First-principles data

sphalerite SeZn, selenium divacancy (V(Se)–V(Se)), charge +2, atom: Se with 4 Zn at 2.38 to 2.53 Å, 4.0 Å from the defect by r²SCAN → Bader charge of Se (ground state) -0.79 e, change in the Bader charge of Se (from the perfect crystal) 0.01 e
bare Ir(111), Se atom (bonded to 2 H, and to Ir of the surface) of intact adsorbed H2Se, coverage 0.98 per nm² by r²SCAN on r²SCAN+rVV10 geometries (remark: at best metastable, as a reacted form is lower) → Bader charge of Se (ground state) 0.38 e, Bader charge of Se (with the core hole, counting its charge) 0.21 e, adsorbate's gain of Bader electrons with the core hole (which overstates the charge transfer) 0.73